[r²SCAN+D3(BJ)] ordered Hf₀.₇₅Zr₀.₂₅S₂ (P2/m, #10): energy relative to the R-3m order = 0.033 meV/atom
[DFT-PBEsol] CaPb₂Te₃ (Immm, #71), at the lattice parameters of CaSn₂Te₃: hole mass (harmonic mean over directions) = 0.138 m_e, shear modulus (Hill average) = 26.51 GPa, Young's modulus (Hill average) = 68.12 GPa, Poisson's ratio (Hill average) = 0.285, longitudinal speed of sound in a polycrystal = 3.458 km/s
[DFT-HSE06] Rh₃Cu₇ (Cm, #8): density of states within about 0.2 eV of the Fermi level = 0.403 states/eV per atom
[SevenNet-0+D3(BJ) (machine-learned potential)] double perovskite strontium aluminum tantalate (Fm3̄m, #225): volume = 12 Å³/atom
[GW (G₀W₀@r²SCAN)] ordered Hf₀.₁₂₅Ti₀.₈₇₅O₂ (P1, #1): calculated band gap = 3.9 eV
[LAK] Li₂AgF₃ (P3̄m1, #164), at p = 3 GPa (remark: doubtful: the cell isn't fully relaxed): mean electron effective mass = 1.17 m_e
[DFT-PBEsol] MgPtGa (P6̄2m, #189): density of states within about 0.2 eV of the Fermi level = 0.377 states/eV per atom, energy relative to the I4mm structure = -80.32 meV/atom
[SevenNet-0 (machine-learned potential)] Na₂Bi₂O₂SSe (Cm, #8): highest zone-centre vibration of the computed cell = 449.2 cm⁻¹, energy relative to the P4mm order = 0.629 meV/atom
[DFT-HSE06] Ag₂CdSiSTe₃ (P1, #1), P1 site ordering, fraction of unlike pairs = 67%: energy relative to the Cm order with 67% unlike pairs = -8.975 meV/atom
[optPBE-vdW] Mg₂Hg₂Zn₃CuS₈ (Pm, #6): calculated band gap = 0.0 eV
[MS0] In₄Al₃N₂Sb₅ (R3m, #160) (remark: doubtful: it includes the strain energy of another functional's geometry): formation energy = 0.1 eV/atom
[DFT-r2SCAN] In5GaAs2Sb4 (Cm), +0.5% biaxial strain in the (010) plane: energy relative to the unstrained cell = 0.446 meV/atom, mean in-plane stress, positive in tension = 0.478 GPa